DFT results

According to DFT (PBE), the La-Ni-Zn compound LaNiZn (Pnma) has a magnetic moment per atom of 0.00 μB/atom.

At the HSE06 hybrid DFT level, Pb₂PdCl₆ (lead palladium chloride) (P1̄) shows a calculated bandgap energy of 2.73 eV.